Simulation summary

| Formula | Space group | System | Theory | Formation energy [eV/atom] |
|---|---|---|---|---|
| WPt2 | P63/mmc | no spin | DFT-r2SCAN | -0.2 |